Calculated properties

| compound | space group | theory | remark | result |
|---|---|---|---|---|
| Cd4SSeTe2 | Pmm2 | DFT (r2SCAN) | - | crystal density 6.806 g/cm3; avg. NN distance r_NN 2.817 Å; lattice constant a 4.082 Å; lattice parameter b 5.861 Å; cell parameter along the c axis 8.320 Å; mean bond length between the Cd site and its 6 nearest neighbours 2.923 Å |
| Sc4Au6LiCu | #107 | DFT (r2SCAN) | - | lowest zone-centre optic mode frequency (negative when imaginary) 38.89 1/cm |
| InYTe2 | #160 | DFT (r2SCAN) | - | enthalpy of formation -1.15 eV/atom |
| manganese diphosphide | #191 | DFT (LDA) | not the ground state; doubtful: it relaxed to a cell whose proportions differ from the given one's by over 8% | total magnetic moment per atom 0.00 Bohr magnetons per atom |